CdCl2/SnS2 heterobilayer
functional: r²SCAN+rVV10 with HSE06 band edges
conduction-band edge of CdCl2 above that of SnS2: 1.39 eV